{"formula": "Co7Cu", "sg": "R-3m, #166", "xc": "PET-OMat-S (machine-learned potential)", "bulk elastic modulus [GPa]": 175}
{"formula": "Cr2Pd3Pt3", "sg": "Fmmm, #69", "xc": "DFT (LDA)", "bulk elastic modulus [GPa]": 257}
{"formula": "InAl3P2As2", "sg": "Cm, #8", "xc": "GFN1-xTB (tight binding)", "bulk elastic modulus [GPa]": 65}
{"formula": "SrTl2O2", "sg": "R-3m, #166", "xc": "rVV10", "bulk elastic modulus [GPa]": 40}
{"formula": "SrSi7P10", "sg": "P1, #1", "xc": "PET-OMat-S+D3(BJ) (machine-learned potential)", "bulk elastic modulus [GPa]": 57}
{"formula": "Fe2Co4CGe2", "sg": "I4/mmm, #139", "xc": "PET-OMat-S (machine-learned potential)", "bulk elastic modulus [GPa]": 197}
{"formula": "MgSnP", "sg": "P4/nmm", "xc": "SevenNet-0 (machine-learned potential)", "bulk elastic modulus [GPa]": 30}
{"formula": "Co6Pd3PtNi6", "sg": "Fmm2, #42", "xc": "EAM (force field)", "bulk elastic modulus [GPa]": 178}
{"formula": "SrCuGaN", "sg": "P4/nmm, #129", "xc": "PET-OMat-S (machine-learned potential)", "bulk elastic modulus [GPa]": 76}
{"formula": "CdBe2SeS2", "sg": "Cc, #9", "xc": "PET-OMAD-S (machine-learned potential)", "bulk elastic modulus [GPa]": 74}
{"formula": "BaCuCoF6", "sg": "C2, #5", "xc": "DFT-PBEsol", "bulk elastic modulus [GPa]": 61}
{"formula": "LaSn", "sg": "P2_1/m, #11", "xc": "DFT-PBEsol", "bulk elastic modulus [GPa]": 62}
{"formula": "Ca3Mg4", "sg": "P6_3/m, #176", "xc": "PET-OMat-S (machine-learned potential)", "bulk elastic modulus [GPa]": 24}
{"formula": "Mg4Hf4CuAg3Zn4", "sg": "P-43m, #215", "xc": "PET-OMat-S (machine-learned potential)", "bulk elastic modulus [GPa]": 90}
{"formula": "Ba2In3Bi2", "sg": "C2/m", "xc": "DFT-PBEsol", "bulk elastic modulus [GPa]": 35}
{"formula": "CuAg3Zn2Si2S8", "sg": "C2, #5", "xc": "DFT-PBEsol", "bulk elastic modulus [GPa]": 77}
{"formula": "Ca10N4SeS3", "sg": "P1, #1", "xc": "SevenNet-0 (machine-learned potential)", "bulk elastic modulus [GPa]": 58}
{"formula": "Mg2Pd2Ga3", "sg": "C2/m, #12", "xc": "DFT-PBEsol", "bulk elastic modulus [GPa]": 93}
{"formula": "Ta2Nb3V2N7", "sg": "P3m1", "xc": "PET-OMAD-S (machine-learned potential)", "bulk elastic modulus [GPa]": 309}
{"formula": "CoCu3In6", "sg": "P3m1, #156", "xc": "MACE-MPA-0 (machine-learned potential)", "bulk elastic modulus [GPa]": 74}
{"formula": "Li6AgPdGa4Al6", "sg": "P-62m, #189", "xc": "PET-MAD-S 1.6 (machine-learned potential)", "bulk elastic modulus [GPa]": 63}
{"formula": "PtIn5", "sg": "I4/mcm, #140", "xc": "DFT-PBEsol", "bulk elastic modulus [GPa]": 71}
{"formula": "PdSnS", "sg": "Pca2_1, #29", "xc": "PET-MAD-S 1.6 (machine-learned potential)", "bulk elastic modulus [GPa]": 99}
{"formula": "Mn4FeNi5", "sg": "P4/mmm, #123", "xc": "DFT-PBEsol", "bulk elastic modulus [GPa]": 178}